DFT results

At the r²SCAN + defect scattering theory level, C at an interstitial site complexed with a Zr monovacancy (C_i–V_Zr) in zirconium monosilicide (Cmcm, No. 63) (remark: not checked against measurements) shows a direction-averaged residual resistivity per atomic percent in the dilute limit of 83.5 μΩ cm per at.%, a dρ_0,a/dc (c → 0) of 101 μΩ cm per at.%, a b-axis residual resistivity per atomic percent in the dilute limit of 87.1 μΩ cm per at.% and a specific residual resistivity along the c axis (dilute limit) of 62.6 μΩ cm per at.%. At the r2SCAN level, In_i migration in wurtzite beryllium oxide (P6_3mc, No. 186) (path: the lowest for long-range travel, charge +1) (remark: not checked against measurements) shows a migration energy barrier of 2.41 eV. According to r²SCAN+rVV10 on r²SCAN geometries, the recoil ejection of Si from the surface of rearranged amorphous Si3N4 with NH2 and NH, then modified by adding 3.4 HF per nm² (kick along the outward normal to the Si atom and not to its ligands, which has 3 Si-N and 1 Si-F bonds to the surface or its ligands and lies 2.02 Å below the highest atom, 1.16 nm² cell at 0 K) (remark: not checked against measurements; a learned potential made the glass) has a frozen-geometry removal energy E_rem of neutral Si of 18.91 eV. According to harmonic transition-state theory on r²SCAN+rVV10//rev-vdW-DF2, N2H4* dissociating to NH2NH* + H* on Ru(10-15) at 2.4 Me-amd/nm² (1.69 nm² cell, Me-amd: N,N'-dimethylacetamidinate) (remark: the same calculation in rev-vdW-DF2 missed its lab check on clean surfaces' barriers; the barrier may be too high, as the path starts above the reactants' lowest state) has a log10 of the forward rate coefficient in s⁻¹ at 200 °C of 6.5, a log10 of the forward rate coefficient in s⁻¹ at 300 °C of 7.7, a log10 of the forward rate coefficient in s⁻¹ at 400 °C of 8.6 and a lg(k_rev/s⁻¹) at 300 °C, site-normalised, unit coverages of 2.4.